Simulation summary

orthorhombic nickel monosilicide (NiSi) in Pnma, #62, defect complex of As_Si with off-centre C_Ni, MnP type structure, 96-site supercell by r2SCAN (remark: not checked against measurements; may include binding to the vacancy beside C; the interaction reaches far, so further shells and periodic images may matter; only an order of magnitude, with no vibrational entropy) → log10 of the equilibrium pairing constant (the pairs' concentration over the product of the lone atoms', all per host atom, in dilute solution at 100 °C) 4.2, log10 of the equilibrium pairing constant (the pairs' concentration over the product of the lone atoms', all per host atom, in dilute solution at 400 °C) 2.6